Simulation summary

Task: estimate the r²SCAN+rVV10 result for Y6Ge2Te3S in C2/m.
Answer: Bader volume averaged over Y sites 16.5 Å3, Bader volume averaged over Ge sites 34.9 Å3, Bader volume averaged over Te sites 39.9 Å3 and Bader volume averaged over S sites 29.5 Å3

Task: estimate the r2SCAN result for Ag3AsBr2F6 in C2/m, #12.
Answer: Bader volume averaged over Ag sites 22.0 Å3, Bader volume averaged over As sites 5.1 Å3, Bader volume averaged over Br sites 31.1 Å3 and Bader volume averaged over F sites 14.0 Å3

Q: What does r2SCAN give for Sn4Sr5 in C2/m, #12?
A: The Bader volume averaged over Sr sites is 23.5 Å3 and the Bader volume averaged over Sn sites is 51.6 Å3.

Task: estimate the r2SCAN result for Ir4Zn5Ga in C2/m.
Answer: Bader volume averaged over Ir sites 18.4 Å3, Bader volume averaged over Zn sites 10.5 Å3 and Bader volume averaged over Ga sites 10.5 Å3

Task: estimate the r2SCAN result for Pd6SSn2 in P-62m, #189.
Answer: Bader volume averaged over Pd sites 16.6 Å3, Bader volume averaged over Sn sites 15.9 Å3 and Bader volume averaged over S sites 14.7 Å3

Task: estimate the r2SCAN result for Hf4C2S in R-3m.
Answer: Bader volume averaged over Hf sites 15.1 Å3, Bader volume averaged over C sites 14.2 Å3 and Bader volume averaged over S sites 20.4 Å3

Task: estimate the r2SCAN result for RuTc3 in P6_3/mmc, #194.
Answer: Bader volume averaged over Tc sites 13.8 Å3 and Bader volume averaged over Ru sites 14.6 Å3

Task: estimate the r²SCAN+rVV10 result for Br12OsY7 in R-3, #148.
Answer: Bader volume averaged over Y sites 16.2 Å3, Bader volume averaged over Os sites 39.1 Å3 and Bader volume averaged over Br sites 38.2 Å3